{"compound": "wurtzite GaN", "space_group": "P63mc", "system": "Zn on Ga's site, charge 0, spin 1/2, about Cs symmetry, nucleus: Ga with 4 N at 1.92 to 1.96 Å, 3.28 Å from the atom with the most spin", "method": "HSE06 hybrid DFT", "remark": "the isotropic part lacks core polarization", "principal ⁶⁹Ga hyperfine value (smallest in size) [MHz]": -15.3, "principal ⁶⁹Ga hyperfine value (middle in size) [MHz]": -19.0, "principal ⁶⁹Ga hyperfine value (largest in size) [MHz]": -19.5}